Simulation summary

BaSr5O6 [C2/m, #12]
functional: HSE06
shortest interatomic contact: 2.532 Å

CsAsH [C2/m, #12]
functional: HSE06
shortest interatomic contact: 1.542 Å

Ca3Cu2Al7 [C2/m, #12]
functional: r2SCAN
shortest interatomic contact: 2.517 Å

LuBiO4 [P2/c, #13]
functional: r2SCAN
shortest interatomic contact: 2.036 Å

NaLiZnSe2 [C2/m]
functional: HSE06
shortest interatomic contact: 2.481 Å

Sc2CuGe2 [C2/m, #12]
functional: r2SCAN
shortest interatomic contact: 2.375 Å

Sr2InSn [P2_1/m, #11]
functional: r2SCAN
shortest interatomic contact: 2.965 Å

PrRuSi2 [P21/m]
functional: PBEsol
shortest interatomic contact: 2.337 Å

AuSnSb [P2_13, #198], (001)-oriented surface, 6.6 Å film
functional: r2SCAN
remark: doubtful: the cells may differ in a second way, such as a distortion that only some of them made, so their differences needn't come from the stated change
shortest interatomic contact: 2.616 Å

double perovskite lanthanum zinc titanate
functional: HSE06
shortest interatomic contact: 1.947 Å

CsTaSBr4 [C2, #5]
functional: PBEsol
shortest interatomic contact: 2.174 Å

Y6GeTe3Se2 [C2/m, #12]
functional: r2SCAN
shortest interatomic contact: 2.816 Å

BaAuBiSe3 [P2_1/m, #11]
functional: PBEsol
shortest interatomic contact: 2.685 Å

Au3InAl [P2_1/m, #11]
functional: r2SCAN
shortest interatomic contact: 2.638 Å

monoclinic magnesium tungsten oxide
functional: PBEsol
shortest interatomic contact: 1.804 Å

Ba4PoI4 [C2/m]
functional: r2SCAN
shortest interatomic contact: 3.439 Å